Q: What does GAM give for Fe_{W} in 2H-WSe2 (P6_3/mmc) (1-in-8 replacement) (remark: doubtful: it includes the strain energy of another functional's geometry)?
A: The substitution energy E_sub is 1.95 eV.

Q: What does PBEsol+DMFT give for the (001) facet of Ni2Pt (I4_1/amd) (11.0 Å thick)?
A: The largest long-lived d-shell local moment in the paramagnetic state is 0.615 μ_B, the largest instantaneous d-electron local moment is 1.066 μ_B and the quasiparticle mass renormalization is 2.228.

Q: What does GAM give for neutral H_{i} in AgLuFr2Br6 (Fm-3m) (30 atoms per supercell)?
A: The cell spin magnetic moment is 1 μ_B.

Q: What does PET-MAD-S 1.6 (machine-learned potential) give for Pt6Hf4CdMg3 (Pm)?
A: The formation enthalpy is -0.92 eV atom⁻¹.

Task: estimate the GGA-PBEsol result for Ga4NiPd2Ca (R-3m).
Answer: bulk elastic modulus 87 GPa

Task: estimate the LAK result for neutral Si_{V} in V2CSi (P6_3/mmc) (32-atom supercell, referenced to the pure elements) (remark: doubtful: it includes the strain energy of another functional's geometry).
Answer: formation energy 3.98 eV

Task: estimate the TM result for the (100) facet of PtTa4 (I4/m) (3.5 Å thick).
Answer: density of electronic states g(E) within roughly 0.2 eV on either side of the Fermi level 0.864 states/eV per atom

Q: What does rev-vdW-DF2 give for S_{N} (site 3 of 6) in TiZrN2 (P4mm) (1-in-24 replacement)?
A: The density of electronic states g(E) within roughly 0.4 eV on either side of the Fermi level is 0.423 states/eV per atom.